Simulation summary

PET-MAD-S 1.6 (machine-learned potential) gives Nb₁₀Pb₇ (space group P3̄1m, No. 162) a bulk elastic modulus of 111 GPa. PBEsol gives ordered Sr₀.₂₅Ba₀.₇₅Au (space group P3m1, No. 156) a bulk elastic modulus of 22 GPa. r2SCAN gives Au5NiAs (space group P4/mmm) a bulk elastic modulus of 127 GPa. PBEsol predicts that Gd₃O (space group P6₃22, No. 182) has a bulk elastic modulus of 62 GPa. PET-OMat-S (machine-learned potential) predicts that Zr₆FeIn₅ (space group Immm, No. 71) has a bulk elastic modulus of 88 GPa. PBEsol gives AlB2NSb2 (space group P3m1) a bulk elastic modulus of 109 GPa. PET-OMAD-S (machine-learned potential) predicts that chalcopyrite-type CuPN₂ has a bulk elastic modulus of 218 GPa. PBEsol gives ordered Pd₅Al₀.₅Ga₀.₅As (space group I4/mmm, No. 139) a bulk elastic modulus of 182 GPa. PET-OMat-S (machine-learned potential) predicts that SiPdGe (space group Pnma) has a bulk elastic modulus of 93 GPa. PET-MAD-S 1.6 (machine-learned potential) predicts that K₂CdSiTe₄ (space group I4̄2m, No. 121) has a bulk elastic modulus of 20 GPa. PET-MAD-S 1.6 (machine-learned potential) gives Cd₂ZnSb₂ (space group P3m1, No. 156) (on the lattice of Mg2ZnSb2) a bulk elastic modulus of 60 GPa. HSE06 predicts that KTlBr₂ (space group R3̄m, No. 166) (on the lattice of KTlI2) has a bulk elastic modulus of 5 GPa. PET-OMAD-S+D3(BJ) (machine-learned potential) gives Li₂HgGeTe₂S₂ (space group C2, No. 5) a bulk elastic modulus of 36 GPa. PBEsol predicts that ScPdGa (space group Pnma) has a bulk elastic modulus of 118 GPa. PET-OMat-S (machine-learned potential) gives ordered Hg₀.₅Cd₀.₅Te₀.₅Se₀.₅ (space group P4/mmm, No. 123) a bulk elastic modulus of 52 GPa. PET-OMat-S (machine-learned potential) predicts that TaPdNi₂ (space group P4/mmm, No. 123) has a bulk elastic modulus of 199 GPa.